Calculated properties

Cr8Se13 [C2/m]; r2SCAN; net magnetization: 1.10 Bohr magnetons per atom
W2SbAs3S4 [Pc]; HSE06+D3; net magnetization: 0.00 Bohr magnetons per atom
monoclinic Ag2 Cs1 I3 [#4]; r2SCAN+rVV10; net magnetization: 0.00 Bohr magnetons per atom
monoclinic Ga2 Li3 O6 Tl1 [#7]; r2SCAN+rVV10; net magnetization: 0.00 Bohr magnetons per atom